Calculated properties

r2SCAN+rVV10 gives Rb₂NaYCl₆ (Fm3̄m, cubic) an E_form of -2.48 eV atom⁻¹.
r2SCAN, from the optical spectrum predicts that Nb2Sb3S4Cl (P-6m2) has a plasma frequency of the conduction electrons of 5.38 eV.
r2SCAN+U gives Li3MoF6 (P21/c) (remark: the magnetic order is undecided) a maximum magnetic moment on an individual atom of 1.74 Bohr magnetons, a net magnetization of 0.33 T and an energy gain of the FM state over the most stable alternative spin configuration of 0.0 meV per magnetic atom.
DD-r2SCANH with spin-orbit coupling gives La₂NBr₂F (Ibam, orthorhombic) a DD-r²SCANH E_g(min. direct) − E_g(fundamental) of 0.00 eV.
r2SCAN with spin-orbit coupling predicts that chalcopyrite CuGaTe₂ has a r2SCAN valence-band split-off energy of 0.560 eV, a valence-band-edge spin splitting calculated with r²SCAN of 1 meV, a valence-band-edge Rashba constant calculated with r²SCAN of 0.10 eV Å, a uniaxial share of the spin texture around the valence band maximum, calculated with r2SCAN of 50 % and a conduction-band-edge spin splitting calculated with r²SCAN of 0.000 meV.
a calculation of effective masses (r2SCAN on HSE06's structure, without spin-orbit coupling) predicts that RbBiO₂ (C2/c, monoclinic) has a ⟨m_h*⟩ (r²SCAN) of 2.09 mₑ, an electron DOS mass of 1.30 mₑ, an electron effective mass in the lightest direction of 0.63 mₑ, a heaviest principal electron mass of 2.38 mₑ, a vertical energy gap from the conduction band edge to the next band up of 1.34 eV and a density of states effective mass of holes m_dh of 2.84 mₑ.
HSE06 gives RbCdScTe₃ (R3̄m, rhombohedral) a calculated minimum direct band gap of 2.15 eV.
GGA-PBEsol gives Sr₃Al₄Si₂ (P3̄m1, trigonal) a logarithmic average phonon frequency ω_log of 14.7 meV, a defect-free London length λ_L of 68 nm, a coherence length ξ of the defect-free superconductor of 236 nm, a superconducting gap anisotropy on the Fermi surface of 80 % and a product λ⟨ω²⟩ of EPC constant and mean square phonon frequency of 209 meV².